{"compound": "pristine W(110)", "system": "ordered monolayer of the carboxylic acid C12H24O2 (R-COOH → RCOO* + ½ H2, R = undecyl), 4.04 molecules/nm², 2 per cell", "method": "BEEF-vdW on rev-vdW-DF2 geometries", "remark": "this kind of calculation missed its lab check; such changes were mostly too negative", "work function difference (coated minus uncoated) [eV]": -1.85}
{"compound": "OH-terminated α-quartz SiO2(0001) with 9.7 geminal OH groups per nm²", "system": "ordered monolayer of the silanetriol C12H28O3Si (O-H* + R-Si(OH)3 → O-Si(OH)2R* + H2O, R = dodecyl), 4.87 molecules/nm², 1 per cell", "method": "optB88-vdW on rev-vdW-DF2 geometries", "remark": "this kind of calculation missed its lab check; such changes were mostly too negative; the silanes aren't cross-linked; includes a rearrangement of the surface", "Φ_coated − Φ_uncoated (step in E_vac at zero band bending) [eV]": -1.52}
{"compound": "adsorbate-free monoclinic HfO2(001) surface", "system": "ordered monolayer of the phosphonic acid C18H39O3P (R-PO(OH)2 → RPO3H* + H*, R = octadecyl, H* on a surface anion), 2.53 molecules/nm², 2 per cell", "method": "BEEF-vdW on rev-vdW-DF2 geometries", "remark": "this kind of calculation missed its lab check; such changes were mostly too negative; protons moved, so the layer isn't quite the equation's product; includes a rearrangement of the surface", "Φ_coated − Φ_uncoated (step in E_vac at zero band bending) [eV]": -1.10}
{"compound": "pristine Cu(100)", "system": "ordered monolayer of the alkyne C20H38 (R-C≡CH → RCC* + ½ H2, R = octadecyl), 5.26 molecules/nm², 2 per cell", "method": "rev-vdW-DF2", "remark": "this kind of calculation missed its lab check; such changes were mostly too negative", "work function difference (coated minus uncoated) [eV]": -2.03}